* crystal of GaP grown under hydrogen at 10^0 bar, anion share 0 and a temperature of 900 °C, with beryllium doping of 10^17 per cm³: VASP (PBEsol with hybrid band edges) log10 hole carrier concentration (cm-3) 16.98, acceptor binding energy 0.0392 eV, log₁₀(compensating charge density/cm⁻³) 13.72, chemical-potential supersaturation -0.919 eV
* Ce:{Ca8Lu3Y1}[Hf8](Al12)O48: ΔSCF with PBEsol optical emission energy 2.844 eV